Calculated properties

Crystal; Symmetry; Theory; Remark; Energy relative to the Cm order with 71% unlike pairs [meV/atom]
MgAgAlSe3; Cc; BEEF-vdW; doubtful: it includes the strain energy of another functional's geometry; -8.693